Simulation summary

Task: estimate the r2SCAN with HSE06 band edges result for the point defect $\mathrm{Cr_{Ga}}$ in α-GaN (remark: this method missed its lab check).
Answer: lowest stable charge state 0.00 e

Q: What does r2SCAN (VASP) give for Cd_Al at the (111) intrinsic stacking fault in Al (No. 225)?
A: The Bader charge of Cd at the site nearest the fault plane is -0.7 e, the d$_{min}$(Cd–Al) at the site closest to the fault plane is 2.868 Å, the Cd off-site displacement (site nearest the fault plane) is 0.02 Å, the Bader charge of Cd far from the fault is -0.8 e, the shortest Cd–Al bond length far from the fault is 2.864 Å and the distance of the Cd atom from its ideal site in the bulk-like region far from the fault is 0.00 Å.

Task: estimate the transition-state theory with Eckart tunneling on ωB97M-V//ωB97X-D3(BJ) result for the gas-phase reaction Al(CH3CH(CH3)O)(CH3)2 + Si(OH)(OSiH3)3 → Al(CH3CH(CH3)O)(CH3)(OH) + Si(CH3)(OSiH3)3 (second reactant: a molecular model of a lone silanol; surface modeled: silica) (remark: not checked against measurements).
Answer: log10(k$_∞$/cm³ molecule⁻¹ s⁻¹) at 100 °C -22.8, log10(k$_∞$/cm³ molecule⁻¹ s⁻¹) at 200 °C -22.0, log10(k$_∞$/cm³ molecule⁻¹ s⁻¹) at 300 °C -21.4 and log10(k$_∞$/cm³ molecule⁻¹ s⁻¹) at 400 °C -21.0

Task: estimate the ωB97M-V/C-PCM//B3LYP-D4 result for the aqueous cleavage of the Si-C bond of Si(OH)3-C≡CH (a cluster model of a low-k film, as made or after a plasma) by acid hydrolysis with H3O⁺ (plus 3 explicit H2O, etchant conc. 1 M, proceeding associatively on a path other than the lowest found) (remark: this method missed its lab check; probably too high, as the hydronium must stay beside the bond).
Answer: effective activation Gibbs energy at 25 °C (maximum rise above the lowest preceding minimum, reactants included) 154.4 kJ mol⁻¹

Task: estimate the transition-state theory on ωB97M-V//r2SCAN+rVV10 result for the ligand transfer F* + Si(CH3)4 → CH3* + SiF(CH3)3, which hands CH3 to a top Hf atom (originally bonded to 5 F and 1 O) on amorphous HfO2 with 6.7 F per nm² (1.19 nm² cell) (remark: r2SCAN+rVV10 missed its lab check on barriers; one patch of a glass that a learned potential made; the surface is metastable, as it has a lower form).
Answer: log10 k$_{ads}$→TS (s⁻¹) at 150 °C, adsorbed state as reactant -11.2, log10 k$_{ads}$→TS (s⁻¹) at 250 °C, adsorbed state as reactant -6.9 and log10 k$_{ads}$→TS (s⁻¹) at 350 °C, adsorbed state as reactant -3.9

Q: What does r2SCAN+rVV10 give for Pt6 cluster on Co(0001) (most favorable adsorption geometry found, cluster unreacted with the surface) (remark: this method missed its lab check; a larger cell may hold a lower, longer shape; a cluster changed between flat and heaped in this method)?
A: The average adatom–adatom binding energy per atom of the cluster, isolated-adatom reference (positive = attractive) is 0.54 eV, the reaction energy for cluster(N) → cluster(N−1) + isolated adatom, all adsorbed is 1.05 eV, the formation energy per atom relative to the bulk metal is 0.19 eV, the per-atom atomization energy of the supported cluster, to free atoms and the bare surface is 5.92 eV, the energy required to break up into separate 4- and 2-atom clusters on the surface is 1.39 eV and the energy required to break up into separate 3- and 3-atom clusters on the surface is 1.13 eV.

Task: estimate the ωB97M-V//ωB97X-D3(BJ) result for the dissociation of an isolated BFBr molecule into BF and Br⁻ upon capture of a free electron (remark: not checked against measurements).
Answer: thermodynamic threshold (T = 0 K) -1.33 eV

Task: estimate the PBE0-D3(BJ) result for gaseous ZnCl(NMe2).
Answer: total dipole moment 2.12 D, HOMO eigenvalue -6.11 eV, calculated H-L gap 5.18 eV, vibrational zero-point energy 216.4 kJ mol⁻¹, absolute entropy at 298 K (standard state) 359 J/(mol K) and harmonic wavenumber of the most intense infrared absorption 2963 cm-1

Q: What does PBE0-D3(BJ)//ωB97X-D3(BJ) give for the addition reaction RuO$_4$ + SiH$_4$ → RuO$_2$(SiH$_3$O)(OH) in the gas phase (remark: not checked against measurements)?
A: The enthalpy of the singlet transition state relative to the separated reactants at 298 K is 18.8 kJ mol⁻¹.

Q: What does r2SCAN+rVV10 give for (cyclopentadienyl)tris(dimethylamido)hafnium adsorbed on a full inhibitor layer of ethanol (bound by EtOH → C2H5O* + ½ H2; 4.7 per nm²) on bare Cu(111) (1.48 nm² cell) (remark: not checked against measurements)?
A: The energy change on adsorption of the intact molecule (negative if bound) is -0.57 eV.

Q: What does r2SCAN+rVV10 give for pentakis(dimethylamido)tantalum adsorbed on clean Mo(110) (in-plane cell area 1.12 nm²) (remark: the adsorbed molecule has a nearly broken bond)?
A: The nearest-neighbor distance from the molecule's Ta to surface Mo is 2.87 Å, the nearest-neighbor distance from the molecule's N to surface Mo is 2.19 Å, the nearest-neighbor distance from the molecule's C to surface Mo is 2.60 Å, the maximum Ta-N bond strain in the molecule on adsorption is 23 % and the Bader charge of the adsorbate is -0.99 e.

Task: estimate the ωB97M-V//r2SCAN+rVV10 result for the reaction Si* + F* + HNMe2(g) → Si(NMe2)* + HF(g) at a top Si atom (originally bonded to 3 O and 1 F) on amorphous SiO$_2$ (4.1 F nm⁻²) (1.45 nm² slab cell) (remark: not checked against measurements; a state may be metastable; one patch of a glass that a learned potential made).
Answer: reaction energy of the ligand uptake step 0.67 eV